DFT results

Task: estimate the r²SCAN result for K₂SnAs₂ (space group No. 72) ([010] axis strained uniaxially by -1.6%) (remark: doubtful).
Answer: hole mass (harmonic mean over directions) 1.329 m_e

Q: What does r²SCAN give for Mg₄WTe₃O₁₆ (space group No. 5) ((001) in-plane biaxial strain of -3%)?
A: The hole mass (harmonic mean over directions) is 4.835 m_e, the energy relative to the unstrained cell is 19.57 meV/atom and the mean in-plane stress, positive in tension is -9.706 GPa.

Q: What does r²SCAN give for CdHg3Zn4Se8 (space group P3m1) (remark: doubtful: the gap is so narrow that the bands may be inverted)?
A: The hole mass (harmonic mean over directions) is 0.132 m_e.

Q: What does r²SCAN give for Ag₂GeS₃ (space group No. 9) ((001) in-plane biaxial strain of +1.5%)?
A: The hole mass (harmonic mean over directions) is 0.590 m_e, the energy relative to the unstrained cell is 2.490 meV/atom and the mean in-plane stress, positive in tension is 1.270 GPa.

Q: What does vdW-DF-cx give for Cd₃Mg₃SSe₅ (space group No. 156)?
A: The hole mass (harmonic mean over directions) is 0.420 m_e.

Q: What does HSE give for SrZrSbAsO₈ (space group No. 8) (remark: doubtful)?
A: The hole mass (harmonic mean over directions) is 2.826 m_e.

Q: What does rev-vdW-DF2 give for silver tetrachloroaurate (space group No. 12) (lattice fixed to that of AgAuBr₄) (remark: doubtful)?
A: The hole mass (harmonic mean over directions) is 1.632 m_e.

Q: What does TASK give for face-centered cubic Rn (remark: doubtful)?
A: The hole mass (harmonic mean over directions) is 2.010 m_e.

Q: What does GGA-PBEsol give for PbN₃Cl (space group No. 11) (remark: doubtful)?
A: The hole mass (harmonic mean over directions) is 0.786 m_e.

Q: What does r²SCAN give for ZnN₆ (space group No. 5) (P = 2 GPa) (remark: doubtful)?
A: The hole mass (harmonic mean over directions) is 1.716 m_e.

Task: estimate the r²SCAN+D3(BJ) result for α-Bi₂SeO₅.
Answer: hole mass (harmonic mean over directions) 2.021 m_e

Task: estimate the r²SCAN+D3(BJ) result for scandium(III) sulfide (space group No. 70) ((001) in-plane biaxial strain of +1.2%).
Answer: hole mass (harmonic mean over directions) 0.444 m_e, energy relative to the unstrained cell 2.506 meV/atom and mean in-plane stress, positive in tension 1.571 GPa

Q: What does GGA-PBEsol give for Bi₂GeO₅ (space group No. 36) ((100) in-plane biaxial strain of -1%)?
A: The hole mass (harmonic mean over directions) is 1.491 m_e, the energy relative to the unstrained cell is 1.246 meV/atom and the mean in-plane stress, positive in tension is -1.131 GPa.

Task: estimate the mTASK result for Ca2MgTe3 (space group Immm).
Answer: hole mass (harmonic mean over directions) 0.393 m_e

Q: What does r²SCAN give for Ba₂ScBiTi₂O₉ (space group No. 65) (remark: doubtful)?
A: The hole mass (harmonic mean over directions) is 1.357 m_e.

Q: What does r²SCAN give for ordered In₀.₅Ga₀.₅S₀.₅Se₀.₅ (space group No. 31) ((001) in-plane biaxial strain of +1%)?
A: The hole mass (harmonic mean over directions) is 0.711 m_e, the energy relative to the unstrained cell is 0.654 meV/atom and the mean in-plane stress, positive in tension is 0.507 GPa.

Q: What does PBEsol+D3(BJ) give for Al₆Se₅S (space group No. 156) (P = 1 GPa)?
A: The hole mass (harmonic mean over directions) is 0.450 m_e.

Q: What does r²SCAN give for Sc₃Ga₂Al₃P₈ (space group No. 35) ((001) in-plane biaxial strain of +0.8%)?
A: The hole mass (harmonic mean over directions) is 1.475 m_e, the energy relative to the unstrained cell is 0.752 meV/atom and the mean in-plane stress, positive in tension is 0.724 GPa.

Task: estimate the vdW-DF2 result for LaClAt₂ (space group No. 160).
Answer: hole mass (harmonic mean over directions) 0.572 m_e

Q: What does r²SCAN give for Zn2HgP6F6 (space group C2/m) (remark: doubtful)?
A: The hole mass (harmonic mean over directions) is 2.632 m_e.

Task: estimate the TPSS result for tin carbide (space group No. 186).
Answer: hole mass (harmonic mean over directions) 0.179 m_e

Task: estimate the r²SCAN result for LaCO (space group C2/m) (remark: doubtful).
Answer: hole mass (harmonic mean over directions) 2.138 m_e

Task: estimate the rVV10 result for C₆H₈B₂O₄ (space group No. 2) ((010) in-plane biaxial strain of +1.2%) (remark: doubtful).
Answer: hole mass (harmonic mean over directions) 1.678 m_e

Task: estimate the v2-sregTM result for Lu₂S₂Te (space group No. 71).
Answer: hole mass (harmonic mean over directions) 0.334 m_e

Task: estimate the rSCAN result for TiSi₂O₆ (space group No. 5) (+3.6% [001]/[010] shear strain) (remark: doubtful).
Answer: hole mass (harmonic mean over directions) 2.442 m_e

Q: What does r²SCAN give for ordered Sr₀.₂₅Ba₀.₇₅TiO₃ (space group No. 38) (remark: doubtful)?
A: The hole mass (harmonic mean over directions) is 1.218 m_e.

Task: estimate the r²SCAN+D3(BJ) result for C₆H₅IN₂ (space group No. 2) (remark: doubtful).
Answer: hole mass (harmonic mean over directions) 3.460 m_e

Q: What does rVV10 give for Pb4H6Cl10Si4 (space group P-1) (remark: doubtful)?
A: The hole mass (harmonic mean over directions) is 4.507 m_e.

Task: estimate the TASK result for hafnium trisulfide (space group No. 11) ([100] axis strained uniaxially by -1.5%).
Answer: hole mass (harmonic mean over directions) 0.748 m_e

Q: What does DFT-LDA give for Cu2ZnCdGa2S6 (space group P1) (+2.4% biaxial strain in the (001) plane)?
A: The hole mass (harmonic mean over directions) is 0.350 m_e.

Q: What does rVV10 give for CH2ClI (space group Pna21) (+1% biaxial strain in the (001) plane, other dimensions held)?
A: The hole mass (harmonic mean over directions) is 2.780 m_e, the energy relative to the unstrained cell is 0.278 meV/atom and the mean in-plane stress, positive in tension is 0.225 GPa.

Task: estimate the r²SCAN result for ordered Cd₀.₇₅Mg₀.₂₅S₀.₅Te₀.₅ (space group No. 25).
Answer: hole mass (harmonic mean over directions) 0.343 m_e